Simulation summary

r2SCAN+rVV10 gives monoclinic P<sub>4</sub>O<sub>6</sub> in P2<sub>1</sub>/m a total magnetic moment per atom of 0.0 μ_B/atom.

r2SCAN gives Ca3SnF2 in Pnma a total magnetic moment per atom of 0.0 μ_B/atom.

r2SCAN+rVV10 gives Cs3AlO3 in P21/c a total magnetic moment per atom of 0.0 μ_B/atom.

r2SCAN predicts that tetragonal RuTaO<sub>4</sub> in I4<sub>1</sub>md (remark: the magnetic order is undecided) has a total magnetic moment per atom of 0.2 μ_B/atom.

r2SCAN+rVV10 gives orthorhombic YAsS in Pnma a total magnetic moment per atom of 0.0 μ_B/atom.

r2SCAN predicts that FeNiPt2 in P4/mmm has a total magnetic moment per atom of 1.3 μ_B/atom.

r2SCAN+rVV10 gives monoclinic CsSbSe<sub>2</sub> in P2<sub>1</sub>/c a total magnetic moment per atom of 0.0 μ_B/atom.

r2SCAN+D4 predicts that tetragonal CuAlGeS<sub>4</sub> in I-4 has a total magnetic moment per atom of 0.0 μ_B/atom.

HSE06 gives orthorhombic PbHg<sub>2</sub>O<sub>4</sub> in Pbam a total magnetic moment per atom of 0.0 μ_B/atom.

r2SCAN+rVV10 predicts that tetragonal ordered CdTe<sub>0.5</sub>Se<sub>0.5</sub> in P-4m2 has a total magnetic moment per atom of 0.0 μ_B/atom.

r2SCAN predicts that triclinic Pd<sub>7</sub>Au<sub>4</sub>Cd in P-1 has a total magnetic moment per atom of 0.0 μ_B/atom.

r2SCAN+D4 gives monoclinic NdMoBO<sub>6</sub> in P2<sub>1</sub>/c (remark: 4f moments left out) a total magnetic moment per atom of 0.0 μ_B/atom.

r2SCAN predicts that cubic AlGe in F-43m has a total magnetic moment per atom of 0.0 μ_B/atom.

r2SCAN gives cubic Hf<sub>4</sub>NiIr in F-43m a total magnetic moment per atom of 0.0 μ_B/atom.

r2SCAN predicts that orthorhombic TaNiB<sub>2</sub> in Pnma has a total magnetic moment per atom of 0.0 μ_B/atom.

r2SCAN+U predicts that triclinic Al<sub>9</sub>CrO<sub>12</sub>(BO<sub>3</sub>)<sub>2</sub> in P1 (remark: the magnetic order is undecided) has a total magnetic moment per atom of 0.1 μ_B/atom.

r2SCAN gives cubic YCu<sub>6</sub>O<sub>8</sub>I in Fm-3m (remark: the magnetic order is undecided) a total magnetic moment per atom of 0.2 μ_B/atom.

r2SCAN predicts that orthorhombic Ba<sub>4</sub>Ti<sub>3</sub>O<sub>10</sub> in Fmm2 has a total magnetic moment per atom of 0.0 μ_B/atom.

r2SCAN gives orthorhombic TaNb<sub>2</sub>Ga in Cmmm a total magnetic moment per atom of 0.0 μ_B/atom.

r2SCAN gives tetragonal NaAg<sub>4</sub>Ga<sub>2</sub> in P4<sub>2</sub>/mnm a total magnetic moment per atom of 0.0 μ_B/atom.

r2SCAN predicts that rhombohedral Ag<sub>3</sub>Zn<sub>2</sub>SbO<sub>6</sub> in R-3c has a total magnetic moment per atom of 0.0 μ_B/atom.

r2SCAN+rVV10 predicts that orthorhombic Ho<sub>2</sub>Ir<sub>5</sub>B<sub>4</sub> in Fmmm (remark: 4f moments left out) has a total magnetic moment per atom of 0.0 μ_B/atom.

r2SCAN+rVV10 gives monoclinic MgGa<sub>2</sub>H<sub>2</sub>F<sub>6</sub> in C2/m a total magnetic moment per atom of 0.0 μ_B/atom.

r2SCAN+rVV10 predicts that Sc3As2S in C2/m has a total magnetic moment per atom of 0.0 μ_B/atom.

r2SCAN+rVV10 gives monoclinic Al<sub>4</sub>(P<sub>2</sub>S<sub>6</sub>)<sub>3</sub> in C2 a total magnetic moment per atom of 0.0 μ_B/atom.

r2SCAN gives tetragonal TiCd in P4/nmm a total magnetic moment per atom of 0.0 μ_B/atom.

HSE06 gives Cd2TiO4 in P4322 a total magnetic moment per atom of 0.0 μ_B/atom.

r2SCAN+U gives Cu6TiO8 in I422 a total magnetic moment per atom of 0.0 μ_B/atom.

HSE06 gives monoclinic RbLaW<sub>2</sub>O<sub>8</sub> in C2/m a total magnetic moment per atom of 0.0 μ_B/atom.

r2SCAN gives ilmenite-type ZnGeO<sub>3</sub> a total magnetic moment per atom of 0.0 μ_B/atom.

HSE06 predicts that trigonal Nd<sub>2</sub>O<sub>3</sub> in P-3m1 (remark: 4f moments left out) has a total magnetic moment per atom of 0.0 μ_B/atom.

r2SCAN+rVV10 gives triclinic CsHg<sub>2</sub>Br<sub>4</sub> in P-1 a total magnetic moment per atom of 0.0 μ_B/atom.